Computed values

Calculations on ScO [P63/m] with r2SCAN yield a reflectance (450 nm) of 24 %, a reflectance (550 nm) of 29 %, a reflectance (633 nm) of 32 % and a reflectance (650 nm) of 34 %.
Calculations on tetragonal AlZnZrHf [I-4m2, #119] with r2SCAN yield a reflectance (450 nm) of 46 %, a reflectance (550 nm) of 50 %, a reflectance (633 nm) of 52 % and a reflectance (650 nm) of 52 %.
Calculations on orthorhombic AgTiSc [Cmcm, #63] with r2SCAN yield a reflectance (450 nm) of 55 %, a reflectance (550 nm) of 55 %, a reflectance (633 nm) of 55 % and a reflectance (650 nm) of 56 %.
Calculations on tetragonal Pd2Y3 [P4/mbm, #127] with r2SCAN yield a reflectance (450 nm) of 45 %, a reflectance (550 nm) of 54 %, a reflectance (633 nm) of 57 % and a reflectance (650 nm) of 57 %.